Relaxed structures from a DFT study of Mo on Si's site at the 90° Shockley partial in Si (Fd-3m)

They can include metastable forms and reference structures, such as a clean host or a free molecule. Learned potentials proposed many of the starting structures, and made any amorphous part.

The defect in the dipole's cell (MoSi575, charge +2, net moment 1.9 μB), relaxed in r2SCAN:
576
Lattice="18.8602 -18.9094 0.0129 21.0645 18.9094 -0.0214 0 0 15.3992" pbc="T T T"
Si 21.824 -15.348 0.013
Si 21.733 -12.989 0.011
Si 17.279 -12.21 0.007
Si 23.92 -12.16 0.013
Si 10.545 -9.875 0.007
Si 17.257 -9.842 0.008
Si 23.899 -9.817 0.014
Si 19.485 -9.056 0.011
Si 19.522 -6.694 0.015
Si 26.132 -6.698 0.019
Si 8.263 -5.884 0.004
Si 15.069 -5.901 0.006
Si 21.751 -5.902 0.017
Si 28.342 -5.94 0.045
Si 15.169 -3.534 0.009
Si 21.857 -3.545 0.022
Si 3.679 -2.756 0.01
Si 17.444 -2.76 0.014
Si 24.094 -2.751 0.025
Si 17.743 -0.41 0.022
Si 24.337 -0.401 0.022
Si 1.071 0.397 0.009
Si 19.983 0.397 0.011
Si 20.26 2.748 0.017
Si 7.336 2.792 0
Si 26.991 2.752 0.018
Si 13.744 2.892 0.021
Si 29.329 3.386 0.012
Si 22.507 3.547 0.02
Si 15.955 3.597 0.014
Si 29.358 5.798 0.006
Si 16.02 5.932 0.014
Si 22.62 5.907 0.011
Si 18.229 6.706 0.008
Si 24.862 6.684 0.016
Si 11.647 9.064 -0.002
Si 18.254 9.054 0.004
Si 24.896 9.051 0.003
Si 13.859 9.807 0.027
Si 20.461 9.848 -0.003
Si 27.132 9.828 0.009
Si 20.426 12.205 -0.012
Si 27.107 12.204 -0.005
Si 22.635 12.995 -0.012
Si 28.404 -3.597 0.079
Si 3.338 -0.397 0.069
Si 7.625 0.428 0.068
Si 26.579 0.426 0.094
Si 13.845 12.136 0.063
Si 30.607 -2.879 0.151
Si 13.351 0.609 0.268
Si 31.045 -0.603 0.529
Si 11.134 0.614 1.257
Si 33.26 -0.595 1.591
Si 11.721 -3.427 1.806
Si 10.576 2.866 1.762
Si 16.302 -16.15 1.915
Si 18.51 -15.35 1.928
Si 18.411 -12.991 1.929
Si 25.02 -12.958 1.924
Si 13.889 -12.26 1.926
Si 20.622 -12.201 1.933
Si 13.89 -9.867 1.923
Si 20.594 -9.843 1.934
Si 27.188 -9.819 1.915
Si 16.13 -9.066 1.935
Si 29.407 -9.099 1.934
Si 9.433 -9.045 1.934
Si 22.803 -9.044 1.94
Si 29.409 -6.781 1.95
Si 16.168 -6.689 1.941
Si 22.834 -6.692 1.943
Si 9.437 -6.639 1.924
Si 18.416 -5.911 1.942
Si 25.049 -5.91 1.941
Si 11.689 -5.827 1.866
Si 4.833 -3.534 1.939
Si 18.522 -3.546 1.95
Si 33.736 -2.874 1.899
Si 20.773 -2.753 1.947
Si 14.059 -2.704 1.913
Si 23.26 0.41 1.944
Si 37.66 0.396 1.853
Si 16.969 2.748 1.944
Si 4.07 2.761 1.927
Si 23.605 2.755 1.946
Si 32.72 3.378 1.906
Si 19.194 3.542 1.945
Si 6.224 3.608 1.903
Si 12.711 3.727 1.925
Si 32.713 5.794 1.906
Si 19.301 5.899 1.935
Si 25.981 5.893 1.943
Si 12.735 6.035 1.935
Si 28.253 6.619 1.948
Si 14.954 6.727 1.939
Si 21.524 6.696 1.936
Si 8.34 6.767 1.866
Si 28.271 9.023 1.929
Si 14.962 9.053 1.948
Si 21.56 9.058 1.926
Si 17.158 9.844 1.926
Si 23.784 9.847 1.926
Si 17.123 12.189 1.918
Si 23.76 12.213 1.917
Si 19.314 12.991 1.911
Si 25.984 13.008 1.919
Si 19.202 15.344 1.891
Si 21.391 16.146 1.897
Si 21.046 18.503 1.889
Si 31.605 -6.025 2.016
Si 25.139 -3.559 1.953
Si 27.351 -2.787 1.991
Si 7.058 -2.706 1.951
Si 14.532 -0.375 2.016
Si 21.013 -0.397 1.955
Si 27.585 -0.43 1.994
Si 4.471 0.414 1.989
Si 16.752 0.394 1.973
Si 30.374 2.631 2.013
Si 25.89 3.526 1.962
Si 31.583 -3.704 2.076
Si 6.785 -0.34 2.102
Si 29.801 0.321 2.278
Si 11.234 -0.343 3.465
Si 34.234 0.337 3.604
Si 36.548 -0.415 3.742
Si 9.466 3.682 3.697
Si 15.057 -13.012 3.845
Si 26.089 -9.071 3.847
Si 12.777 -9.034 3.84
Si 12.794 -6.634 3.822
Si 34.812 -3.603 3.846
Si 8.311 -3.389 3.849
Si 10.66 -2.651 3.753
Si 1.078 0.402 3.816
Si 33.978 2.701 3.801
Si 13.684 2.781 3.833
Si 36.202 3.53 3.815
Si 9.448 6.007 3.769
Si 31.607 6.633 3.842
Si 18.244 9.034 3.847
Si 20.45 9.838 3.849
Si 27.155 9.856 3.848
Si 20.419 12.196 3.836
Si 27.151 12.251 3.839
Si 16.025 12.96 3.846
Si 22.625 12.988 3.837
Si 22.515 15.346 3.824
Si 18.106 16.15 3.814
Si 19.634 -16.146 3.853
Si 21.825 -15.345 3.862
Si 21.726 -12.992 3.859
Si 17.282 -12.216 3.853
Si 23.921 -12.196 3.858
Si 10.548 -9.872 3.855
Si 23.888 -9.851 3.86
Si 17.26 -9.849 3.856
Si 19.485 -9.062 3.859
Si 19.522 -6.701 3.863
Si 26.096 -6.743 3.863
Si 28.311 -6.042 3.867
Si 15.057 -5.873 3.865
Si 21.746 -5.905 3.867
Si 8.326 -5.805 3.858
Si 28.335 -3.736 3.887
Si 15.13 -3.496 3.875
Si 21.85 -3.549 3.871
Si 3.654 -2.765 3.852
Si 24.074 -2.756 3.872
Si 17.425 -2.747 3.877
Si 3.317 -0.405 3.853
Si 17.717 -0.397 3.944
Si 24.29 -0.402 3.873
Si 13.432 0.423 3.909
Si 19.981 0.398 3.912
Si 26.503 0.383 3.87
Si 20.269 2.75 3.873
Si 26.985 2.71 3.901
Si 7.29 2.893 3.855
Si 15.903 3.542 3.864
Si 22.516 3.549 3.872
Si 29.356 5.82 3.906
Si 15.998 5.893 3.862
Si 22.629 5.912 3.861
Si 18.211 6.682 3.857
Si 24.873 6.695 3.864
Si 11.642 6.77 3.857
Si 11.642 9.09 3.866
Si 24.912 9.069 3.852
Si 13.864 9.804 3.876
Si 13.852 12.126 3.901
Si 30.474 -2.883 4.006
Si 29.323 3.422 3.963
Si 7.697 0.603 4.118
Si 29.923 -0.63 4.487
Si 9.901 0.605 5.122
Si 27.736 -0.618 5.57
Si 10.441 2.85 5.63
Si 11.711 -3.436 5.739
Si 33.435 -0.426 5.651
Si 37.684 0.397 5.668
Si 8.354 6.748 5.718
Si 19.216 15.347 5.741
Si 21.405 16.15 5.75
Si 21.09 18.512 5.721
Si 16.291 -16.153 5.766
Si 18.502 -15.357 5.779
Si 18.407 -12.996 5.782
Si 25.018 -12.944 5.797
Si 13.94 -12.206 5.772
Si 20.618 -12.208 5.785
Si 20.586 -9.851 5.787
Si 13.915 -9.83 5.765
Si 27.195 -9.828 5.767
Si 22.795 -9.059 5.785
Si 29.402 -9.066 5.801
Si 9.433 -9.047 5.782
Si 16.151 -9.049 5.779
Si 16.184 -6.681 5.781
Si 22.821 -6.711 5.792
Si 29.406 -6.743 5.811
Si 9.436 -6.646 5.78
Si 31.615 -6.012 5.83
Si 18.429 -5.907 5.788
Si 25.031 -5.941 5.788
Si 11.684 -5.833 5.761
Si 25.098 -3.605 5.798
Si 4.816 -3.549 5.771
Si 18.537 -3.547 5.792
Si 27.306 -2.894 5.793
Si 33.712 -2.79 5.754
Si 7.027 -2.707 5.765
Si 14.02 -2.698 5.823
Si 20.786 -2.75 5.798
Si 21.074 -0.4 5.823
Si 4.303 0.406 5.809
Si 23.315 0.409 5.82
Si 16.954 2.743 5.795
Si 4.07 2.773 5.776
Si 23.605 2.758 5.802
Si 19.187 3.537 5.792
Si 25.879 3.528 5.807
Si 32.86 3.51 5.764
Si 6.231 3.629 5.798
Si 12.655 3.582 5.76
Si 12.702 5.928 5.769
Si 19.297 5.897 5.784
Si 25.978 5.897 5.795
Si 32.784 5.883 5.762
Si 14.92 6.679 5.784
Si 21.523 6.691 5.784
Si 28.234 6.663 5.805
Si 14.948 9.015 5.79
Si 28.262 9.049 5.782
Si 21.559 9.053 5.774
Si 17.151 9.812 5.769
Si 23.782 9.842 5.774
Si 17.131 12.156 5.753
Si 23.753 12.207 5.762
Si 19.315 12.988 5.757
Si 25.976 12.995 5.762
Si 31.592 -3.69 5.873
Si 6.516 -0.373 5.876
Si 16.59 0.401 5.867
Si 30.638 2.681 5.866
Si 14.266 -0.337 5.957
Si 31.258 0.376 6.096
Si 9.807 -0.374 7.309
Si 34.824 -3.638 7.645
Si 10.409 -2.681 7.595
Si 36.725 -0.409 7.632
Si 26.827 0.34 7.585
Si 34.52 0.376 7.552
Si 9.461 3.676 7.589
Si 9.439 6 7.646
Si 19.631 -16.147 7.708
Si 21.823 -15.348 7.714
Si 15.069 -12.994 7.704
Si 21.733 -12.988 7.711
Si 17.291 -12.201 7.71
Si 23.92 -12.16 7.713
Si 10.552 -9.862 7.709
Si 17.264 -9.834 7.711
Si 23.9 -9.816 7.713
Si 12.788 -9.052 7.692
Si 19.491 -9.05 7.713
Si 26.109 -9.035 7.692
Si 12.817 -6.666 7.673
Si 19.527 -6.688 7.719
Si 26.136 -6.695 7.71
Si 8.263 -5.883 7.704
Si 15.074 -5.897 7.707
Si 21.757 -5.897 7.72
Si 28.347 -5.929 7.733
Si 28.408 -3.584 7.742
Si 8.184 -3.509 7.693
Si 15.172 -3.531 7.711
Si 21.863 -3.537 7.727
Si 3.679 -2.755 7.711
Si 17.448 -2.758 7.717
Si 24.099 -2.743 7.718
Si 17.753 -0.409 7.734
Si 24.49 -0.406 7.686
Si 1.067 0.397 7.713
Si 19.998 0.396 7.73
Si 20.265 2.748 7.721
Si 27.048 2.705 7.695
Si 34.015 2.709 7.691
Si 7.334 2.792 7.7
Si 13.741 2.891 7.721
Si 29.354 3.431 7.738
Si 22.512 3.545 7.724
Si 15.952 3.598 7.714
Si 36.225 3.55 7.687
Si 29.37 5.831 7.715
Si 16.018 5.932 7.712
Si 22.621 5.906 7.713
Si 31.614 6.647 7.688
Si 11.644 6.743 7.69
Si 18.227 6.708 7.707
Si 24.863 6.685 7.715
Si 11.646 9.069 7.699
Si 18.253 9.055 7.7
Si 24.896 9.052 7.703
Si 13.864 9.799 7.712
Si 27.131 9.832 7.707
Si 20.46 9.851 7.697
Si 13.856 12.125 7.723
Si 20.426 12.208 7.686
Si 27.106 12.207 7.693
Si 16.039 12.935 7.669
Si 22.635 12.999 7.688
Si 22.532 15.359 7.681
Si 18.117 16.137 7.665
Si 30.623 -2.864 7.832
Si 3.336 -0.396 7.771
Si 7.621 0.428 7.767
Si 13.345 0.609 7.969
Si 31.158 -0.609 8.253
Si 11.129 0.614 8.957
Si 33.344 -0.613 9.305
Si 11.72 -3.426 9.505
Si 10.574 2.866 9.462
Si 16.312 -16.147 9.629
Si 18.518 -15.345 9.634
Si 18.417 -12.986 9.634
Si 25.023 -12.952 9.625
Si 13.899 -12.251 9.628
Si 20.628 -12.195 9.635
Si 13.896 -9.859 9.625
Si 20.601 -9.836 9.636
Si 27.192 -9.809 9.614
Si 16.135 -9.061 9.637
Si 29.409 -9.085 9.64
Si 9.434 -9.04 9.636
Si 22.813 -9.034 9.64
Si 29.423 -6.756 9.639
Si 16.172 -6.684 9.643
Si 22.848 -6.682 9.646
Si 9.438 -6.636 9.625
Si 18.421 -5.906 9.644
Si 25.071 -5.898 9.639
Si 11.689 -5.825 9.567
Si 4.832 -3.533 9.64
Si 33.778 -2.898 9.586
Si 14.058 -2.703 9.613
Si 20.783 -2.747 9.649
Si 21.086 -0.397 9.65
Si 23.377 0.396 9.618
Si 37.686 0.401 9.598
Si 23.632 2.75 9.637
Si 4.071 2.765 9.628
Si 16.968 2.751 9.644
Si 32.746 3.397 9.614
Si 19.193 3.545 9.643
Si 25.918 3.504 9.631
Si 6.225 3.612 9.604
Si 12.709 3.727 9.625
Si 32.725 5.809 9.609
Si 19.299 5.902 9.634
Si 25.993 5.88 9.627
Si 12.734 6.034 9.635
Si 28.254 6.637 9.649
Si 14.953 6.728 9.637
Si 21.522 6.699 9.634
Si 8.343 6.773 9.568
Si 28.27 9.035 9.629
Si 14.963 9.054 9.641
Si 21.559 9.06 9.625
Si 17.16 9.842 9.624
Si 23.784 9.849 9.625
Si 17.126 12.185 9.614
Si 23.759 12.215 9.617
Si 19.316 12.989 9.612
Si 25.983 13.009 9.619
Si 19.208 15.341 9.598
Si 21.396 16.147 9.605
Si 21.064 18.506 9.613
Si 31.639 -6.068 9.685
Si 31.627 -3.761 9.72
Si 18.528 -3.541 9.653
Si 25.141 -3.546 9.652
Si 27.366 -2.779 9.664
Si 7.057 -2.705 9.651
Si 14.528 -0.375 9.715
Si 27.688 -0.418 9.658
Si 4.47 0.415 9.691
Si 16.747 0.397 9.673
Si 30.414 2.652 9.721
Si 6.784 -0.339 9.802
Si 29.988 0.318 9.999
Si 11.232 -0.343 11.164
Si 34.193 0.307 11.356
Si 9.467 3.683 11.397
Si 15.052 -13.02 11.55
Si 12.776 -9.033 11.542
Si 26.124 -9.027 11.548
Si 12.794 -6.633 11.522
Si 8.31 -3.389 11.549
Si 10.659 -2.65 11.453
Si 36.526 -0.422 11.465
Si 1.092 0.408 11.533
Si 33.967 2.68 11.515
Si 13.684 2.78 11.532
Si 36.192 3.521 11.522
Si 9.448 6.009 11.469
Si 31.606 6.635 11.542
Si 24.877 6.688 11.55
Si 18.242 9.037 11.549
Si 24.914 9.064 11.545
Si 20.45 9.838 11.549
Si 27.154 9.859 11.549
Si 20.418 12.196 11.539
Si 27.15 12.252 11.54
Si 16.032 12.947 11.548
Si 22.625 12.987 11.539
Si 22.516 15.345 11.53
Si 18.103 16.146 11.519
Si 19.643 -16.138 11.559
Si 21.834 -15.333 11.564
Si 21.739 -12.976 11.56
Si 17.279 -12.218 11.556
Si 23.937 -12.173 11.559
Si 10.549 -9.871 11.556
Si 17.26 -9.851 11.557
Si 23.913 -9.817 11.561
Si 19.488 -9.06 11.56
Si 19.528 -6.698 11.564
Si 26.147 -6.675 11.566
Si 28.392 -5.969 11.582
Si 15.056 -5.873 11.565
Si 21.755 -5.899 11.567
Si 8.325 -5.804 11.558
Si 28.401 -3.61 11.59
Si 34.813 -3.622 11.553
Si 15.13 -3.495 11.574
Si 21.858 -3.543 11.573
Si 3.655 -2.765 11.556
Si 17.424 -2.745 11.575
Si 24.089 -2.748 11.573
Si 3.325 -0.404 11.561
Si 17.726 -0.396 11.631
Si 24.383 -0.405 11.582
Si 13.429 0.423 11.607
Si 19.998 0.397 11.587
Si 26.636 0.409 11.587
Si 20.274 2.75 11.565
Si 27.01 2.743 11.591
Si 7.291 2.895 11.555
Si 15.902 3.547 11.563
Si 22.523 3.545 11.556
Si 29.358 5.832 11.598
Si 15.996 5.898 11.562
Si 22.631 5.909 11.554
Si 18.21 6.685 11.556
Si 11.643 6.77 11.556
Si 11.644 9.091 11.565
Si 13.869 9.797 11.575
Si 13.86 12.115 11.6
Si 30.711 -2.837 11.662
Si 29.334 3.44 11.66
Si 7.698 0.604 11.818
Mo 29.06 -1.073 11.857
Si 9.902 0.606 12.822
Si 33.183 -0.473 13.322
Si 10.443 2.85 13.329
Si 11.711 -3.436 13.438
Si 37.671 0.391 13.376
Si 8.356 6.751 13.417
Si 19.208 15.345 13.447
Si 21.083 18.511 13.426
Si 16.288 -16.157 13.468
Si 18.5 -15.356 13.48
Si 18.409 -12.994 13.482
Si 25.021 -12.939 13.497
Si 13.91 -12.237 13.472
Si 20.622 -12.201 13.486
Si 13.902 -9.852 13.464
Si 20.596 -9.841 13.486
Si 27.198 -9.822 13.469
Si 16.14 -9.061 13.478
Si 29.404 -9.066 13.497
Si 9.431 -9.048 13.482
Si 22.809 -9.041 13.485
Si 16.177 -6.69 13.479
Si 22.842 -6.688 13.49
Si 29.418 -6.739 13.531
Si 9.436 -6.647 13.48
Si 31.631 -6.043 13.543
Si 18.424 -5.911 13.486
Si 25.064 -5.906 13.493
Si 11.683 -5.834 13.46
Si 18.533 -3.55 13.489
Si 25.138 -3.559 13.491
Si 4.817 -3.55 13.472
Si 20.784 -2.751 13.495
Si 27.368 -2.81 13.54
Si 33.703 -2.795 13.45
Si 7.029 -2.707 13.465
Si 14.019 -2.698 13.521
Si 21.07 -0.4 13.501
Si 4.313 0.409 13.512
Si 23.309 0.413 13.491
Si 30.563 2.532 13.525
Si 16.956 2.745 13.491
Si 4.075 2.776 13.477
Si 23.601 2.763 13.493
Si 32.789 3.438 13.46
Si 19.189 3.537 13.485
Si 25.87 3.541 13.495
Si 6.234 3.632 13.498
Si 12.657 3.581 13.458
Si 32.748 5.831 13.46
Si 12.704 5.926 13.467
Si 19.298 5.897 13.482
Si 25.974 5.905 13.487
Si 14.92 6.684 13.488
Si 21.525 6.689 13.479
Si 28.233 6.661 13.502
Si 14.946 9.022 13.5
Si 28.261 9.048 13.482
Si 21.559 9.051 13.472
Si 17.15 9.812 13.474
Si 23.784 9.836 13.471
Si 17.126 12.155 13.465
Si 23.754 12.202 13.462
Si 19.311 12.986 13.461
Si 25.976 12.994 13.463
Si 21.399 16.148 13.452
Si 31.594 -3.733 13.6
Si 6.522 -0.373 13.578
Si 27.612 -0.445 13.627
Si 30.803 0.102 13.562
Si 16.591 0.402 13.554
Si 14.267 -0.337 13.651
Si 9.811 -0.374 15.009
Si 34.389 0.342 15.186
Si 10.41 -2.682 15.295
Si 36.636 -0.414 15.299
Si 9.463 3.676 15.288
Si 9.44 6 15.345
Si 19.632 -16.148 15.405
Si 15.054 -13.009 15.4
Si 12.781 -9.061 15.39
Si 26.107 -9.038 15.394
Si 12.813 -6.673 15.371
Si 34.796 -3.633 15.364
Si 8.185 -3.51 15.393
Si 33.979 2.685 15.376
Si 36.196 3.534 15.379
Si 31.599 6.628 15.384
Si 11.646 6.74 15.386
Si 16.028 12.941 15.379
Si 22.532 15.356 15.378
Si 18.092 16.139 15.362
